Calculated properties

Nb$_{7}$C$_{2}$ in I4/mmm, #139; DFT (r2SCAN); ρ: 8.15 g cm⁻³; formation energy ΔE$_{cp}$ relative to the most competing phases: 99 meV/atom; atomisation energy per atom: 6.99 eV atom⁻¹; N(E$_{F}$): 0.65 per eV per atom
Rb3Li(O2)4 in I4/mmm; DFT (r2SCAN); ρ: 3.11 g cm⁻³; formation energy ΔE$_{cp}$ relative to the most competing phases: 34 meV/atom; atomisation energy per atom: 3.12 eV atom⁻¹
Mg$_{2}$SiO$_{4}$ in Imma, #74; DFT (r2SCAN); ρ: 3.48 g cm⁻³; formation energy ΔE$_{cp}$ relative to the most competing phases: 162 meV/atom; atomisation energy per atom: 5.70 eV atom⁻¹ [expt.: Mg2SiO4 (forsterite, Pnma): density = 3.2 g/cm³]
CaFeO2 in P21/m; r2SCAN+U; ρ: 4.43 g cm⁻³; formation energy ΔE$_{cp}$ relative to the most competing phases: 40 meV/atom
Ti$_{2}$SiN$_{4}$ in Imma, #74; DFT (r2SCAN); ρ: 4.27 g cm⁻³; formation energy ΔE$_{cp}$ relative to the most competing phases: 114 meV/atom; atomisation energy per atom: 6.19 eV atom⁻¹
Co$_{3}$B$_{2}$ in Pnnm, #58; DFT (r2SCAN); ρ: 7.92 g cm⁻³; formation energy ΔE$_{cp}$ relative to the most competing phases: 53 meV/atom; atomisation energy per atom: 5.49 eV atom⁻¹; N(E$_{F}$): 0.31 per eV per atom
Sn(PO4)Cl in C2/c; DFT (r2SCAN); ρ: 4.00 g cm⁻³; formation energy ΔE$_{cp}$ relative to the most competing phases: 44 meV/atom; atomisation energy per atom: 4.71 eV atom⁻¹
Sc$_{7}$Si$_{3}$ in R$\bar{3}$, #148; DFT (r2SCAN); ρ: 3.18 g cm⁻³; formation energy ΔE$_{cp}$ relative to the most competing phases: 34 meV/atom; atomisation energy per atom: 4.83 eV atom⁻¹; N(E$_{F}$): 0.65 per eV per atom